Simulation summary

r2SCAN+rVV10 predicts that amorphous Si50Na35Li15 oxide (remark: a learned potential made the glass) has a density of 2.347 g/cm3, an elastic modulus of 51.6 GPa, an avg. CN of cations of 4.33, an average nearest-neighbor bond length of 1.992 Å and an energy of formation of -2.71 eV atom⁻¹.

r2SCAN meta-GGA gives amorphous Co83B17 (remark: a learned potential made the glass) a density of 8.483 g/cm3, a mean coordination number ⟨r⟩ of 12.2, an average nearest-neighbor bond length of 2.418 Å and an energy of formation of 0.0514 eV atom⁻¹.

r2SCAN+rVV10 predicts that melt-quenched amorphous Ge-Se-Te (39 at.% Se and 17 at.% Te, balance Ge) (remark: a learned potential made the glass) has a density of 4.847 g/cm3, an elastic modulus of 24.2 GPa, a mean coordination number ⟨r⟩ of 2.88, an average nearest-neighbor bond length of 2.525 Å and an energy of formation of -0.0841 eV atom⁻¹.

r2SCAN+rVV10 predicts that melt-quenched amorphous ZrHfON (25.9 at.% Zr, 8.6 at.% Hf, 58.3 at.% O and 7.2 at.% N) (remark: a learned potential made the glass) has a density of 6.579 g/cm3, an elastic modulus of 148 GPa, an avg. CN of cations of 6.40, an average nearest-neighbor bond length of 2.134 Å and an energy of formation of -3.43 eV atom⁻¹.

r2SCAN with HSE06's shift predicts that amorphous Al62Sr33Si5 oxide (remark: a learned potential made the glass) has a theoretical Tauc gap of 5.40 eV and a real part of the refractive index at 633 nm of 1.679.

r2SCAN meta-GGA gives melt-quenched amorphous gallium tin oxide (Ga0.5Sn0.5O1.75) (remark: a learned potential made the glass) a DC dielectric constant of 12.9.

r2SCAN+rVV10 gives melt-quenched amorphous IGTO (Sn:In:Ga = 42:31:27) (remark: a learned potential made the glass) a density of 6.395 g/cm3, an elastic modulus of 124 GPa, an avg. CN of cations of 5.50, an average nearest-neighbor bond length of 2.060 Å and an energy of formation of -1.83 eV atom⁻¹.

r2SCAN meta-GGA gives melt-quenched amorphous Te-Sb-Ga (21 at.% Sb and 14 at.% Ga, balance Te) (remark: a learned potential made the glass) a DC dielectric constant of 34.2.

r2SCAN meta-GGA gives melt-quenched amorphous SiN0.351 (density 2.458 g/cm³) (remark: a learned potential made the glass) a DC dielectric constant of 14.7.

r2SCAN+rVV10 gives melt-quenched amorphous Te-Ge-As-Sb (26 at.% Ge, 20 at.% As and 16 at.% Sb, balance Te) (remark: a learned potential made the glass) a density of 5.567 g/cm3, an elastic modulus of 27.9 GPa, a mean coordination number ⟨r⟩ of 2.94, an average nearest-neighbor bond length of 2.675 Å and an energy of formation of 0.0717 eV atom⁻¹.

r2SCAN meta-GGA predicts that melt-quenched amorphous Ni-N-Si-W (22 at.% N, 9 at.% Si and 9 at.% W, balance Ni) (remark: a learned potential made the glass) has a density of 8.633 g/cm3, a mean coordination number ⟨r⟩ of 9.65, an average nearest-neighbor bond length of 2.410 Å and an energy of formation of -0.0639 eV atom⁻¹.

r2SCAN meta-GGA gives a-LaTi (remark: a learned potential made the glass) a density of 5.761 g/cm3, a mean coordination number ⟨r⟩ of 11.9, an average nearest-neighbor bond length of 3.326 Å and an energy of formation of 0.197 eV atom⁻¹.

r2SCAN meta-GGA predicts that amorphous In40Sn29Ge19Zn12 oxide (remark: a learned potential made the glass) has a DC dielectric constant of 13.2.

r2SCAN+rVV10 predicts that amorphous Si90Ca10 oxynitride with 75% N (remark: a learned potential made the glass) has a density of 2.955 g/cm3, an elastic modulus of 197 GPa, an avg. CN of cations of 4.24, an average nearest-neighbor bond length of 1.840 Å and an energy of formation of -1.55 eV atom⁻¹.

r2SCAN meta-GGA predicts that melt-quenched amorphous lanthanum hafnium oxide (La0.75Hf0.25O1.625) (remark: a learned potential made the glass) has a DC dielectric constant of 24.5.

r2SCAN+rVV10 gives amorphous In38Sn35Zn27 oxide (remark: a learned potential made the glass) a density of 6.527 g/cm3, an elastic modulus of 111 GPa, an avg. CN of cations of 5.36, an average nearest-neighbor bond length of 2.085 Å and an energy of formation of -1.72 eV atom⁻¹.

r2SCAN with HSE06's shift gives melt-quenched amorphous ITZO (Zn:Sn:In = 80:12:8) (remark: a learned potential made the glass) a real part of the refractive index at 633 nm of 2.104.

r2SCAN+rVV10 gives melt-quenched amorphous hafnium lanthanum titanium oxide (Hf0.52La0.31Ti0.17O1.845) (remark: a learned potential made the glass) a density of 7.512 g/cm3, an elastic modulus of 115 GPa, an avg. CN of cations of 6.43, an average nearest-neighbor bond length of 2.218 Å and an energy of formation of -3.69 eV atom⁻¹.

a learned potential gives melt-quenched amorphous Se-Ge-Ga (18 at.% Ge and 6 at.% Ga, balance Se) a density of 4.048 g/cm3, an atomic density (N) of 31.55 atoms/nm³ and an average coordination of 2.507.

r2SCAN with HSE06's shift gives melt-quenched amorphous IGO (Ga:In = 92:8) (remark: a learned potential made the glass) a real part of the refractive index at 633 nm of 1.918.

r2SCAN with HSE06's shift predicts that amorphous Zn46In26Si15Mg13 oxide (remark: a learned potential made the glass) has a real part of the refractive index at 633 nm of 1.919.

r2SCAN with HSE06's shift gives amorphous Hf53Al47 oxide (remark: a learned potential made the glass) a theoretical Tauc gap of 5.82 eV and a real part of the refractive index at 633 nm of 1.919.

r2SCAN with HSE06's shift gives melt-quenched amorphous Ge-Te-In (36 at.% Te and 14 at.% In, balance Ge) (remark: a learned potential made the glass) a real part of the refractive index at 1550 nm of 4.702.

r2SCAN+D3 gives melt-quenched amorphous S-As-Se (34 at.% As and 28.4 at.% Se, balance S) (remark: a learned potential made the glass) a theoretical E_gap (excl. tail states) of 1.92 eV.